First-principles data

crystal; space group; system; theory; minimum Bi–N interatomic distance in charge state -2 [Å]; bismuth displacement from the lattice site in the -2 charge state [Å]; minimum Bi–N interatomic distance in charge state -3 [Å]; bismuth displacement from the lattice site in the -3 charge state [Å]
Si2CN4; Aea2, No. 41; Bi_Si defect; r²SCAN; 2.26; 1.11; 2.26; 1.27